Computed values

La₄Mg₃Ga (R3̄m, No. 166), 2 GPa by DFT-HSE06 (remark: without LO-TO splitting) → highest-frequency Γ mode without LO–TO splitting 217 1/cm
In7P2As2Sb3 (R3m), +2.4% uniaxial strain along [0001], other dimensions held by PET-OMat-S (machine-learned potential) (remark: without LO-TO splitting) → highest-frequency Γ mode without LO–TO splitting 273 1/cm